{"formula": "LuPdGa2", "sg": "No. 63", "xc": "optB86b-vdW", "enthalpy of formation [eV per atom]": -0.77}
{"formula": "RePd3", "sg": "P-6m2", "xc": "r2SCAN+rVV10", "second-highest principal plasma energy divided by the highest": 1, "flat-surface solar absorptance [%]": 29, "luminous transmittance in daylight (10 nm film) [%]": 17, "−ε′/ε″ (1064 nm)": 0.49, "1064 nm reflectivity [%]": 77, "polarised reflectance contrast ΔR at 1064 nm [points]": 1}
{"formula": "D023-ZrGa3", "sg": "No. 139", "xc": "r²SCAN", "second-highest principal plasma energy divided by the highest": 1, "flat-surface solar absorptance [%]": 40, "−ε′/ε″ (1550 nm)": 0.08, "1550 nm reflectivity [%]": 70, "polarised reflectance contrast ΔR at 1550 nm [points]": 16}
{"formula": "DyCo3Si2", "sg": "No. 74", "xc": "a learned potential, harmonic, on a structure that the potential relaxed and DFT didn't", "wavenumber of the lowest-lying q = 0 optical phonon computed with an ML potential (negative for an unstable mode) [cm^-1]": 75, "highest Γ-point phonon frequency without LO-TO splitting (machine-learning potential) [cm^-1]": 461, "phonon ω_min over cell-doubling q (ML potential, < 0 if imaginary) [cm^-1]": 49, "MLIP minimum phonon frequency ω_min (negative if imaginary, otherwise 0) [cm^-1]": 0, "MLIP maximum phonon frequency [cm^-1]": 473, "⟨ωph⟩ (ML potential) [cm^-1]": 245}
{"formula": "vacancy-ordered double perovskite Rb2HfCl6", "sg": "Fm-3m", "xc": "r2SCAN+rVV10", "mass density [g/cm3]": 3.70, "formation energy with respect to competing phases [meV/atom]": -109, "cohesive energy per atom [eV per atom]": 4.15}
{"formula": "ordered In0.5Al0.5Sb", "sg": "No. 115", "xc": "phonons at Γ and the response to a field (r2SCAN+rVV10)", "static dielectric constant εs (AMSET input)": 13.7, "effective energy of the polar optical phonons [meV]": 25}
{"formula": "Tb4N3", "sg": "No. 139", "xc": "r2SCAN with the coupling to phonons", "linear specific heat coefficient at the r2SCAN level [mJ/(mol K²)]": 6.56}
{"formula": "(211) CaIrIn4 surface", "sg": "No. 51", "xc": "r²SCAN", "E_surf [J/m²]": 0.88}
{"formula": "Ti4N", "sg": "No. 12", "xc": "r²SCAN", "enthalpy of formation [eV per atom]": -0.86}
{"formula": "Fe3Co4", "sg": "No. 139", "xc": "r²SCAN", "mass density [g/cm3]": 8.46, "formation energy with respect to competing phases [meV/atom]": -1, "cohesive energy per atom [eV per atom]": 4.88, "electronic DOS g(EF) [per eV per atom]": 0.36}
{"formula": "orthorhombic triiron boride", "sg": "No. 62", "expt.": "Fe3B (tetragonal, I-4): density = 7.3 g/cm³", "xc": "r²SCAN", "mass density [g/cm3]": 7.47, "formation energy with respect to competing phases [meV/atom]": 21, "cohesive energy per atom [eV per atom]": 5.20}
{"formula": "Th2Cu2Sn", "sg": "No. 127", "xc": "r2SCAN+rVV10", "enthalpy of formation [eV per atom]": -0.38}
{"formula": "Zr4BN3", "sg": "No. 221", "xc": "r²SCAN", "ρ(300 K) for 8 nm × 8 nm wire (r2SCAN, SOC-corrected where applicable) [μΩ cm]": 34.9, "electron transport relaxation time τtr at 300 K (Drude model, r2SCAN, incl. any SOC correction) [fs]": 7.3, "Ziman resistivity ρe-ph at T = 77 K (r²SCAN plus SOC correction, if any) [μΩ cm]": 2.11, "Drude plasma energy at the r2SCAN level, with any correction for the spin-orbit interaction [eV]": 5.38, "phonon-limited TCR at 300 K (r2SCAN, including any SOC correction) [% per K]": 0.441, "maximum-to-minimum directional resistivity ratio from r2SCAN with any spin-orbit coupling correction": 1.00}
{"formula": "Mn2Co5SiB2", "sg": "No. 127", "xc": "r²SCAN", "max. atomic moment [μB]": 3.39, "saturation magnetization [T]": 1.14, "absolute spin polarisation at the Fermi level [%]": 26, "FM stabilisation energy against the most favourable competing order [meV per magnetic atom]": 50}
{"formula": "Cd4BeSe5", "sg": "No. 82", "xc": "Boltzmann equation in r2SCAN", "fraction of the phonon thermal conductivity carried by interband tunneling at 300 K (r2SCAN BTE) [%]": 2.23, "κph anisotropy ratio (max/min, 300 K, r2SCAN-BTE)": 1.19, "lattice thermal conductivity along the least conductive direction at 300 K (BTE, r2SCAN) [W/mK]": 3.79, "mean phonon Γ/ω at 300 K (r2SCAN BTE) [%]": 1.38, "directionally averaged lattice thermal conductivity κL at 300 K from the r2SCAN phonon BTE [W/mK]": 4.27}
{"formula": "stannite-type Cu2ZnSiTe4", "xc": "Boltzmann equation in r2SCAN", "fraction of the phonon thermal conductivity carried by interband tunneling at 300 K (r2SCAN BTE) [%]": 1.37, "κph anisotropy ratio (max/min, 300 K, r2SCAN-BTE)": 1.27, "lattice thermal conductivity along the least conductive direction at 300 K (r2SCAN) [W/mK]": 7.30, "mean phonon Γ/ω at 300 K (r2SCAN BTE) [%]": 1.03, "directionally averaged lattice thermal conductivity κL at 300 K from the r2SCAN phonon BTE [W/mK]": 8.63}